Simulation summary

CsCu₃S₂ in P3̄m1, -4.5% uniaxial strain along [1-100]; DFT-PBE; hole mass (harmonic mean over directions) 0.694 m_e; energy relative to the unstrained cell 3.475 meV/atom; uniaxial stress, positive in tension -0.795 GPa
wurtzite AlSb in P63mc, +1.5% biaxial strain in the (0001) plane; optB88-vdW; hole mass (harmonic mean over directions) 0.197 m_e; energy relative to the unstrained cell 4.725 meV/atom; mean in-plane stress, positive in tension 1.637 GPa [expt.: unstrained AlSb (F-43m): hole mass 0.39 m_e]
cubic lithium bismuthide, -2.25% uniaxial strain along [111]; PBE+D3(BJ) (remark: doubtful: the gap is so narrow that the bands may be inverted); hole mass (harmonic mean over directions) 0.181 m_e
NaCrO2 in C2/m, -3% biaxial strain in the (001) plane; DFT-PBEsol; hole mass (harmonic mean over directions) 2.215 m_e; largest spin moment on one atom 2.614 μB; energy relative to the unstrained cell 18.00 meV/atom; mean in-plane stress, positive in tension -9.610 GPa
MoSeTe in R3m; WC; hole mass (harmonic mean over directions) 1.051 m_e
PbGeO₂ in P4/nmm; rev-vdW-DF2 (remark: doubtful); hole mass (harmonic mean over directions) 1.075 m_e
B₁₂PbSn in P4/mmm, at 3 GPa; PW91 (remark: doubtful); hole mass (harmonic mean over directions) 0.407 m_e
NaLiAl₂O₄ in Pc, -1% biaxial strain in the (100) plane; DFT-PBE; hole mass (harmonic mean over directions) 3.064 m_e; energy relative to the unstrained cell 1.143 meV/atom; mean in-plane stress, positive in tension -1.452 GPa
Zn₃SSe₂ in P3m1, +1% uniaxial strain along [1-100]; GLLB-SC; hole mass (harmonic mean over directions) 0.317 m_e
ordered Mo₀.₅W₀.₅S₂, ultrathin sheet; LAK (remark: doubtful); hole mass (harmonic mean over directions) 2.850 m_e
Zn5Se4Te in I-4m2, +4.5% shear strain between [110] and [001]; AM05; hole mass (harmonic mean over directions) 0.252 m_e
Cs₂BaSnBr₂Cl₄ in I4/mmm; DFT-r2SCAN; hole mass (harmonic mean over directions) 0.614 m_e
Hf5SiN8 in F-43m; DFT-PBEsol; hole mass (harmonic mean over directions) 0.704 m_e; shear modulus (Hill average) 108.7 GPa; Young's modulus (Hill average) 283.0 GPa; elastic constant C11 379.2 GPa; elastic constant C12 167.8 GPa
ordered In₀.₅Ga₀.₅Se in P3m1, -1.5% uniaxial strain along [11-20]; r2SCAN+rVV10; hole mass (harmonic mean over directions) 0.252 m_e
Mo2Se3Te in P3m1, -1% biaxial strain in the (0001) plane; DFT (LDA); hole mass (harmonic mean over directions) 1.146 m_e
ordered Ga₀.₅Al₀.₅P in R3m, -3% uniaxial strain along [1-100]; DFT-PBE; hole mass (harmonic mean over directions) 0.267 m_e; energy relative to the unstrained cell 7.732 meV/atom; uniaxial stress, positive in tension -3.873 GPa